## (100) Cu1 S3 Sb1 surface (#14)
r2SCAN meta-GGA results
surface formation energy: 0.07 J m-2

## MgCdS2 (P-4m2)
G0W0 from r²SCAN (with r²SCAN's spin-orbit coupling added) results
computed min. direct gap (G0W0, incl. SOC): 3.77 eV
computed Eg,dir − Eg (G0W0+SOC): 0.00 eV